Calculated properties

Calculations on an O atom (bonded to 2 In and 2 Ga; 2.58 Å from the defect) at an O vacancy holding one H (charge +1; as H on metal; the missing O was bonded to 1 In, 1 Ga and 1 Zn; nearest metals Ga at 2.0 Å, In at 2.3 Å, Zn at 2.5 Å, Ga at 2.8 Å and Ga at 3.2 Å) in amorphous InGaZnO₄ (a-InGaZnO₄) with r²SCAN (remark: such values missed their lab check; a learned potential made the glass) yield a ¹⁷O NMR quadrupolar coupling parameter C_Q of 2.97 MHz and a ηQ of 0.23. With r²SCAN, we obtain for an O atom (bonded to 3 In and 1 Zn at 1.91 to 2.31 Å) in a-InZnO (In:Zn = 2:1) (quenched, defect-free, sample ID 2) (remark: such values missed their lab check; a learned potential made the glass) a ¹⁷O NMR quadrupolar coupling parameter C_Q of -1.59 MHz and a ηQ of 0.56. With HSE06 on r²SCAN geometries, we obtain for an O atom (bonded to 3 In; 3.09 Å from the defect) at interstitial H (charge +1; as a hydroxyl; nearest metals In at 2.5 Å, In at 2.5 Å, In at 3.0 Å, In at 3.0 Å and In at 3.0 Å) in amorphous In-Ga-Zn-O (In:Ga:Zn = 5:1:3) (remark: such values missed their lab check; a learned potential made the glass) a ¹⁷O NMR quadrupolar coupling parameter C_Q of 6.64 MHz. With LAK on r²SCAN geometries, we obtain for an O atom (bonded to 4 In at 2.08 to 2.60 Å) in amorphous In-Ga-Zn-O (In:Ga:Zn = 2:1:1) (quenched, defect-free, sample ID 7) (remark: such values missed their lab check; a learned potential made the glass) a ¹⁷O NMR quadrupolar coupling parameter C_Q of 3.44 MHz. Calculations on an O atom (bonded to 2 Ga and 1 Zn; to 1 Ga and 2 Zn without the defect; 1.90 Å from the defect) at an O vacancy holding two H (charge 0; as two H on metals; the missing O was bonded to 2 Ga and 1 Zn; nearest metals Ga at 1.8 Å, Zn at 1.9 Å, Ga at 2.2 Å, Zn at 3.2 Å and Ga at 3.2 Å) in a-GaZnO (Ga:Zn = 1:1) with r²SCAN (remark: such values missed their lab check; a learned potential made the glass) yield a ¹⁷O NMR quadrupolar coupling parameter C_Q of 3.38 MHz and a ηQ of 0.84. Calculations on an O atom (bonded to 2 In and 2 Zn; 3.51 Å from the defect) at an O vacancy (charge +2; the missing O was bonded to 2 In, 1 Ga and 1 Zn; nearest metals In at 1.9 Å, Zn at 2.0 Å, Ga at 2.4 Å, In at 2.6 Å and Zn at 3.2 Å) in amorphous In-Ga-Zn-O (In:Ga:Zn = 1:1:4) with r²SCAN (remark: such values missed their lab check; a learned potential made the glass) yield a ¹⁷O NMR quadrupolar coupling parameter C_Q of 2.76 MHz and a ηQ of 0.12. With r²SCAN, we obtain for an O atom (bonded to 1 In and 3 Zn at 2.01 to 2.11 Å) in amorphous In-Ga-Zn-O (In:Ga:Zn = 3:1:2) (quenched, defect-free, sample ID 6) (remark: such values missed their lab check; a learned potential made the glass) a ¹⁷O NMR quadrupolar coupling parameter C_Q of -2.00 MHz and a ηQ of 0.66.